| Compound | System | Functional | Remark | Hf 4f7/2 binding energy (referenced to the vacuum level of the adsorbate-free surface, calibrated to one measured line) [eV] |
|---|---|---|---|---|
| pristine monoclinic HfO2(001) | surface Hf atom (bonded to 6 O; 0.8 Å below the adsorbate-free surface's top heavy atom) beside intact adsorbed acetic acid, at a coverage of 0.95/nm² | HSE06 ΔSCF on r²SCAN+rVV10 geometries | its lab check passed, but had no case like this; the surface is metastable, as it has a lower form; its calibration, in a metal, may not carry over; at best metastable, as a reacted form is lower; a bond of the surface opens; less sure for a transition metal in a compound | 22.28 |